Simulation summary

PBEsol run on ZrAu3 (space group Pmmn), r2SCAN structure, axes a < c < b finished: ballistic conductance per unit area across the (001) plane = 0.394 ×10¹⁵ S/m², ballistic conductance per unit area across the (100) plane = 0.471 ×10¹⁵ S/m², ballistic conductance per unit area across the (010) plane = 0.705 ×10¹⁵ S/m², ballistic conductance per unit area across the (110) plane = 0.546 ×10¹⁵ S/m², ballistic conductance per unit area across the (101) plane = 0.465 ×10¹⁵ S/m², ballistic conductance per unit area across the (011) plane = 0.556 ×10¹⁵ S/m²
r2SCAN run on full-Heusler LiPd2Ge, after r2SCAN structural relaxation (remark: the lattice has imaginary phonons at 295 K in one or more functionals) finished: ballistic conductance per unit area across the (001) plane = 0.962 ×10¹⁵ S/m², ballistic conductance per unit area across the (110) plane = 0.949 ×10¹⁵ S/m², ballistic conductance per unit area across the (111) plane = 0.959 ×10¹⁵ S/m²
r2SCAN run on Ti3O (space group P312), r2SCAN structure finished: ballistic conductance per unit area across the (0001) plane = 0.247 ×10¹⁵ S/m², ballistic conductance per unit area across the (10-10) plane = 0.173 ×10¹⁵ S/m², ballistic conductance per unit area across the (11-20) plane = 0.177 ×10¹⁵ S/m², ballistic conductance per unit area across the (10-11) plane = 0.191 ×10¹⁵ S/m²
PBEsol run on HfPtSi (space group Pnma), r²SCAN meta-GGA geometry, axes labelled c, a, b from longest to shortest finished: ballistic conductance per unit area across the (111) plane = 0.0588 ×10¹⁵ S/m²
r2SCAN run on Ta3B4 (space group Immm), r²SCAN geometry, a < b < c setting finished: ballistic conductance per unit area across the (001) plane = 0.612 ×10¹⁵ S/m², ballistic conductance per unit area across the (100) plane = 0.804 ×10¹⁵ S/m², ballistic conductance per unit area across the (010) plane = 0.714 ×10¹⁵ S/m², ballistic conductance per unit area across the (110) plane = 0.723 ×10¹⁵ S/m², ballistic conductance per unit area across the (101) plane = 0.797 ×10¹⁵ S/m², ballistic conductance per unit area across the (011) plane = 0.710 ×10¹⁵ S/m²
r2SCAN run on Chevrel-phase NaMo6Se8, after r2SCAN structural relaxation finished: ballistic conductance per unit area across the (0001) plane = 0.130 ×10¹⁵ S/m², ballistic conductance per unit area across the (10-10) plane = 0.176 ×10¹⁵ S/m², ballistic conductance per unit area across the (11-20) plane = 0.170 ×10¹⁵ S/m², ballistic conductance per unit area across the (10-11) plane = 0.151 ×10¹⁵ S/m²
r2SCAN run on Cu3Sn (space group P63/mmc), after r2SCAN structural relaxation finished: ballistic conductance per unit area across the (0001) plane = 0.718 ×10¹⁵ S/m², ballistic conductance per unit area across the (10-10) plane = 0.741 ×10¹⁵ S/m², ballistic conductance per unit area across the (11-20) plane = 0.761 ×10¹⁵ S/m², ballistic conductance per unit area across the (10-11) plane = 0.771 ×10¹⁵ S/m²
r2SCAN with spin–orbit coupling run on FeB-type YNi, crystal structure from r²SCAN, cell edges b, c, a in order of increasing length finished: ballistic conductance per unit area across the (111) plane = 0.511 ×10¹⁵ S/m²
HSE06 run on Zr5Pb3Si (space group P63/mcm), after r2SCAN structural relaxation finished: ballistic conductance per unit area across the (0001) plane = 0.393 ×10¹⁵ S/m², ballistic conductance per unit area across the (10-10) plane = 0.263 ×10¹⁵ S/m², ballistic conductance per unit area across the (11-20) plane = 0.269 ×10¹⁵ S/m², ballistic conductance per unit area across the (10-11) plane = 0.368 ×10¹⁵ S/m²
r2SCAN with spin–orbit coupling run on LaIn3 (space group Pm-3m), after r2SCAN structural relaxation finished: ballistic conductance per unit area across the (001) plane = 0.592 ×10¹⁵ S/m², ballistic conductance per unit area across the (110) plane = 0.596 ×10¹⁵ S/m², ballistic conductance per unit area across the (111) plane = 0.583 ×10¹⁵ S/m²
PBEsol run on Chevrel LiMo6Se8, after r2SCAN structural relaxation finished: ballistic conductance per unit area across the (0001) plane = 0.166 ×10¹⁵ S/m², ballistic conductance per unit area across the (10-10) plane = 0.186 ×10¹⁵ S/m², ballistic conductance per unit area across the (11-20) plane = 0.179 ×10¹⁵ S/m², ballistic conductance per unit area across the (10-11) plane = 0.176 ×10¹⁵ S/m²
LAK run on YPdGa (space group Pnma), r²SCAN meta-GGA geometry, axes labelled c, a, b from longest to shortest finished: ballistic conductance per unit area across the (001) plane = 0.339 ×10¹⁵ S/m², ballistic conductance per unit area across the (100) plane = 0.498 ×10¹⁵ S/m², ballistic conductance per unit area across the (010) plane = 0.506 ×10¹⁵ S/m², ballistic conductance per unit area across the (110) plane = 0.523 ×10¹⁵ S/m², ballistic conductance per unit area across the (101) plane = 0.453 ×10¹⁵ S/m², ballistic conductance per unit area across the (011) plane = 0.472 ×10¹⁵ S/m²